## cyclo[CCCH2CHCHCHCHCH]* → cyclo[CCCH2CCHCHCHCH]* + H* on Al/Cu-terminated θ-CuAl2(101)
r2SCAN+rVV10//rev-vdW-DF2 results
remark: the same calculation in rev-vdW-DF2 missed its lab check
activation barrier from the adsorbed reactant: 1.75 eV